Calculated properties

C24H32N2O4 [#2] was studied in r2SCAN+rVV10, where its CBM effective mass equals 22.00 mₑ.
Ti5Si3O [#193] was studied in r2SCAN, where its C11 equals 355 GPa, its C12 equals 107 GPa, its C13 equals 81.0 GPa, its C33 equals 317 GPa and its C44 equals 126 GPa.
Rb3OCl [Pnma] was studied in r2SCAN+rVV10 shifted to the HSE06 gap, where its refractive index n (λ → ∞) equals 1.70, its electronic contribution to the dielectric constant equals 2.88, its refractive index n (λ = 589 nm) equals 1.75, its long-wavelength birefringence equals 0.027, its Δn at 589 nm equals 0.037 and its Abbe's number equals 14.
V2Pd9Zn [#123] was studied in r2SCAN, where its density of states at the Fermi energy equals 0.79 per eV per atom.
CsPbAsCl6 [#149] was studied in r2SCAN+rVV10 shifted to the HSE06 gap, where its photon energy hν at the 1 per micron onset of direct absorption equals 4.13 eV, its calculated onset–gap separation (E_onset − E_gap) equals 0.07 eV, its photon energy hν at the 10 per micron onset of direct absorption equals 4.33 eV, its absorption coefficient at 589 nm from direct transitions equals 0.00 per μm and its photovoltaic efficiency limit of a 0.5 μm film from direct optical transitions equals 0.0 %.
Within r2SCAN, Mn16SiC4 [#12] is found to have a max. atomic-sphere spin moment ms of 3.95 μB.
Within r2SCAN+U, K2FeNp3O12 [P-1] is found to have a formation energy per atom of -2.51 eV/atom.
Within r2SCAN, La2ScAgO [#123] is found to have a magnetic moment per atom of 0.15 μB/atom.